First-principles data

Formula; Space group; System; Method; Lowest ω_opt(Γ) (< 0 if imaginary) [cm⁻¹]
In7N3As3Sb; Imm2, No. 44; -1.6% axial strain in the [001] direction; r2SCAN; 27.34
Li2Ga2S3Se; C2; -; SevenNet-0 (machine-learned potential); 85.08